formula  symmetry  method  remark  energy above competing phases [meV/atom]
PZT 75/25  Cm, monoclinic  hybrid DFT (HSE06)  with spin-orbit coupling  51
BaCa6Mg3O24Si6Sn2  P-3, trigonal  r²SCAN+rVV10  -  55
As3In3TeZn  R3m, rhombohedral  r²SCAN+rVV10  -  30
AlIrO6Te  P4_2nm, tetragonal  hybrid DFT (HSE06)  with spin-orbit coupling  41